Simulation summary

Compound & Symmetry & Method & Remark & Result \\
\hline
NaSbSn & No. 186 & r2SCAN+rVV10 & - & interband contribution to ε2 at 0.5 eV 0.02; interband contribution to ε2 at 0.75 eV 0.29; interband contribution to ε2 at 1 eV 0.39; interband contribution to ε2 at 1.25 eV 0.74; interband contribution to ε2 at 1.5 eV 2.5; interband contribution to ε2 at 2 eV 11 \\
BaMgPt & P4/nmm & DFT-r2SCAN & - & calculated Eg (with SOC) 0.00 eV \\
C4H26B14N4O26 & No. 2 & r2SCAN + SOC & - & VB spin splitting 0.00 meV; valence-band spin-splitting coefficient α 0.00 eV Å; spin splitting ΔCB 0.00 meV; spin-splitting coefficient αCB 0.00 eV Å \\
F12Rb2SrZn3 & No. 166 & DFT-HSE06 & - & size of the largest magnetic moment inside any zinc atomic sphere 0.21 μB; size of the largest magnetic moment inside any fluorine atomic sphere 0.16 μB \\
Ca5Cd3 & No. 123 & DFT-r2SCAN & - & cell volume per atom 31.6 Å^3/atom \\
AlBa4Ge3 & No. 25 & DFT-r2SCAN & - & C44 17.1 GPa; C55 11.7 GPa; C66 35.1 GPa \\
SrNiRhSb2 & P4/nmm & DFT-r2SCAN & - & maximum ρλ over the transport axes 31.9 ×10⁻¹⁶ Ω m² \\
CaMnAl4SiO3(PO4)3(OH)5 & C2/m & r2SCAN+U & - & magnitude of the Mn quadrupole coupling constant 46.3 MHz; highest ν_NQR(Mn) 13.7 MHz; main component Vzz of the EFG tensor at Si 1.85 ×10²¹ V/m²; electric field gradient asymmetry η at the silicon nucleus 0.11 \\
Ca4MgN8Ta3 & No. 166 & DFT-r2SCAN & - & first-neighbor distance r(Ta–N) 2.13 Å; first-neighbor distance r(Mg–N) 2.24 Å; first-neighbor distance r(Ca–N) 2.38 Å \\
NdO3V & No. 2 & r2SCAN+U & - & C44 97.7 GPa; C55 85.3 GPa; C66 105 GPa; C14 3.0 GPa; C15 -11.2 GPa; C16 -4.6 GPa \\
AuInPd2 & No. 225 & DFT-r2SCAN & elastically unstable & C11 145 GPa; C12 159 GPa; C44 71.6 GPa \\
As4Mo5 & No. 87 & DFT-r2SCAN & - & ⟨V_Bader⟩(Mo) 14.7 Å^3; ⟨V_Bader⟩(As) 19.7 Å^3 \\
IrMg3Rh2Sn3 & No. 189 & DFT-r2SCAN & - & cell volume per atom 17.6 Å^3/atom \\
CrS4Te & No. 10 & r2SCAN+rVV10 & - & N(EF) including spin-orbit coupling 0.08 per eV per atom \\
Ni8GeSi2 & Immm & DFT-r2SCAN & - & Ni 3d projected DOS at the Fermi level (states/eV per Ni atom) 0.45; Ge 4s projected DOS at the Fermi level (states/eV per Ge atom) 0.037; Ge 4p projected DOS at the Fermi level (states/eV per Ge atom) 0.26; Si 3p projected DOS at the Fermi level (states/eV per Si atom) 0.18 \\
Al2Co2Mn2NiPt & No. 115 & DFT-r2SCAN & - & cell volume per atom 12.5 Å^3/atom \\
Ba5GaPd2 & No. 140 & DFT-r2SCAN & - & d ln μ/d ln V of the magnetic moment μ 0.44; bulk modulus (K) 23.0 GPa \\
Ga5Rh6Zn & No. 65 & DFT-r2SCAN & - & interband contribution to ε2 at 0.5 eV 11; interband contribution to ε2 at 0.75 eV 13; interband contribution to ε2 at 1 eV 19; interband contribution to ε2 at 1.25 eV 21; interband contribution to ε2 at 1.5 eV 19; interband contribution to ε2 at 2 eV 15 \\
Na2NpS4Tl & No. 10 & DFT-r2SCAN & - & E_form -1.30 eV per atom \\
Ge3Hf3Nb2 & No. 193 & DFT-r2SCAN & - & Ge 4p orbital occupancy per atom 3.0; DOS-weighted average of E − EF over occupied Ge 4p states -3.57 eV \\
Cl3KRb2 & No. 71 & r2SCAN+rVV10 & - & density-of-states mass of conduction electrons 0.43 m_e; Nc at 300 K 7.2e+18 cm⁻³; ΔE to next CB 1.82 eV; hole effective mass mh* 4.0 m_e; DOS effective mass m*_DOS (holes) 7.8 m_e; effective DOS Nv (T = 300 K) 5.4e+20 cm⁻³ \\
AsCHfV & No. 186 & DFT-r2SCAN & - & R(450 nm) 45 %; R(550 nm) 44 %; R(633 nm) 49 %; R(650 nm) 50 % \\
Ag3Bi4Y3 & No. 220 & r2SCAN+rVV10 & - & main component Vzz of the EFG tensor at Y 1.57 ×10²¹ V/m²; electric field gradient asymmetry η at the yttrium nucleus 0.00; main component Vzz of the EFG tensor at Ag -0.85 ×10²¹ V/m²; electric field gradient asymmetry η at the silver nucleus 0.00; main component Vzz of the EFG tensor at Bi -32.3 ×10²¹ V/m²; electric field gradient asymmetry η at the bismuth nucleus 0.00 \\
GeTbTi & No. 139 & DFT-r2SCAN & - & R(450 nm) 41 %; R(550 nm) 49 %; R(633 nm) 48 %; R(650 nm) 48 % \\
Nb3O6Zr & No. 148 & GW (G₀W₀@r2SCAN) & - & calculated lowest direct bandgap 2.17 eV; Z_VBM 0.75; renormalisation factor Z at the conduction-band minimum 0.76; calculated Eg (with SOC) 1.95 eV; calculated direct gap Eg,dir with spin-orbit coupling included 2.16 eV \\
Ce2Cs3S6U & No. 12 & r2SCAN+rVV10 & - & saturation magnetic polarisation Js 0.16 T \\
Ga2Mg8Sn & No. 12 & DFT-r2SCAN & - & Sn 5p orbital occupancy per atom 4.3; DOS-weighted average of E − EF over occupied Sn 5p states -2.85 eV \\
EuLu2Po4 & No. 10 & r2SCAN+U & - & average spin moment per Eu atom including induced moments 6.97 μB \\
C9H10N2S2 & No. 2 & r2SCAN+rVV10 & - & density-of-states mass of conduction electrons 3.8 m_e; Nc at 300 K 1.9e+20 cm⁻³; ΔE to next CB 0.03 eV; hole effective mass mh* 2.2 m_e; DOS effective mass m*_DOS (holes) 4.5 m_e; effective DOS Nv (T = 300 K) 2.4e+20 cm⁻³ \\
NdNi5Sn & No. 194 & DFT-r2SCAN & - & N(EF) 0.67 per eV per atom \\
O6PtRb2U & No. 225 & DFT-r2SCAN & - & energy above the hull (EAH) 42 meV atom⁻¹; cohesive energy Ec 5.10 eV per atom; ρ 8.30 g/cc; formation energy with SOC -2.176 eV per atom \\
GdLiRhSb & No. 216 & DFT-r2SCAN & - & highest spin moment in any atom-centred sphere 7.07 μB \\